DFT results

Si(001)-2×1 surface without adsorbates, band of the umbrella of GeH3 bonded to Si (one mode per cell) at the reacting site after the step GeH4(g) → GeH3* + H* (at the two atoms of one dimer (bare Si and bare Si)), cell covering 2.4 square nanometres; rev-vdW-DF2 (remark: not checked against measurements; the product may have lower forms); I_IR per cell (E ⊥ surface) 90 km/mol
hydroxylated α-Al2O3(0001), with 15.3 bridging OH per nm², band of the bend of OH bonded to two Al (the 4th highest in wavenumber of 4 such; one mode per cell) at the reacting site before the step O-H* + SiMe3Cl → O-SiMe3* + HCl, 1.4 nm² cell; DFT-PBEsol (remark: not checked against measurements; less sure, as it couples to atoms that were held; rough, from few k-points); per-cell infrared absorption intensity summed over x and y in the surface plane 660 km/mol
hydroxylated bixbyite-type In₂O₃(111) (3.4 bridging OH nm⁻²), band of the O-H stretch of weakly hydrogen-bonded OH bonded to three In (the lower in wavenumber of 2 such; one mode per cell) at the reacting site after the step O-H* + HfCl4 → O-HfCl3* + HCl, cell covering 1.8 square nanometres; rev-vdW-DF2 (remark: not checked against measurements; noisy force constants; the product may have lower forms); I_IR per cell (E ⊥ surface) 160 km/mol
amorphous Si3N4 with 4.3 F and 4.3 NH per nm², band of the bend of NH bonded to two Si (the lower in wavenumber of 2 such; one mode per cell), 1.2 nm² cell; rev-vdW-DF2 (remark: not checked against measurements; one small patch, and a learned potential made the glass); I_IR per cell (E ⊥ surface) 0.7 km/mol
clean Si0.75Ge0.25(001)-2×1, band of the Si-H stretch of SiH bonded to Ge and two Si (one mode per cell) at the reacting site after the step GeH4(g) → GeH3* + H* (at the two atoms of one dimer (bare Si and bare Si)), cell covering 2.4 square nanometres; DFT-PBEsol (remark: not checked against measurements; the product may have lower forms); I_IR per cell (E ⊥ surface) 13 km/mol
pristine Ru(0001) slab, band of the C-C stretch of CH bonded to two C and Ru (mixed with the bend of CH bonded to two C and Ru; the highest in wavenumber of 4 such; 2 modes per cell) at the reacting site after the step aniline → NHPh* + H* (aniline dissociates at a bond to H), cell covering 1.0 square nanometres; r2SCAN+rVV10 (remark: not checked against measurements; the product may have lower forms); I_IR per cell (E ⊥ surface) 1.0 km/mol
amorphous SiO2 with 4.1 Si-CH3 per nm², band of the umbrella of CH3 bonded to Si (6 modes per cell), cell covering 1.5 square nanometres; rev-vdW-DF2 (remark: not checked against measurements; one small patch, and a learned potential made the glass); I_IR per cell (E ⊥ surface) 51 km/mol
hydroxylated m-HfO₂(1̄11) with 2.3 terminal and 2.3 bridging OH groups per nm², band of the antisymmetric C-H stretch of CH3 bonded to O (6 modes per cell) at the reacting site after the step O-H* + Hf(OMe)4 → O-Hf(OMe)3* + MeOH, cell covering 1.3 square nanometres; rev-vdW-DF2 (remark: not checked against measurements; the product may have lower forms); I_IR per cell (E ⊥ surface) 17 km/mol